reaction IrCl(CO)3* → Ir(CO)3* + Cl* on Si-terminated IrSi(011) (axes b < a < c) precovered with 3.8 N(CH3)2 per nm², surface cell area 1.57 nm² by rev-vdW-DF2 → Ir-Cl separation at the saddle point for the dissociating bond 2.95 angstrom, modulus of the imaginary harmonic frequency of the transition structure on a rigid slab 45 1/cm, net Bader charge on the adsorbate in the activated complex -1.59 e, zero-point energy correction to the forward activation energy 0.00 eV